trigonal ZnMg2As2 [P3m1] was studied in GGA-PBEsol, where its min. optical phonon freq. at Γ (imag. as negative) equals 92.73 cm-1, its κl,avg (300 K) equals 1.986 W/m·K, its lattice contribution to the thermal conductivity normal to the c axis at room temperature equals 2.234 W/m·K and its mean phonon thermal conductivity κph at room temperature, excluding phonon-isotope scattering equals 2.005 W/m·K.